Compound & Symmetry & System & Method & Remark & Result \\
\hline
CoRuP2 & P2_1/m, #11 & neutral antisite phosphorus on the cobalt sublattice, 32 atoms per supercell & r2SCAN & doubtful: the result may have an error that comes from the set-up or the analysis & mean outward shift of the defect site's first shell of neighbours 0.050 Å \\
ThSiSe & I4/mmm, #139 & neutral antisite selenium on the silicon sublattice, 30 atoms per supercell & r2SCAN & - & mean outward shift of the defect site's first shell of neighbours 0.147 Å; largest shift of a host atom 0.553 Å \\
Rh2InSi & P4/mmm & neutral Rh vacancy, 32-atom cell & r2SCAN & - & mean outward shift of the defect site's first shell of neighbours -0.050 Å; largest shift of a host atom 0.140 Å \\
NaLiBe2P2 & P-3m1, #164 & neutral missing sodium atom, 54 atoms per supercell & r2SCAN & - & mean outward shift of the defect site's first shell of neighbours -0.003 Å; largest shift of a host atom 0.071 Å \\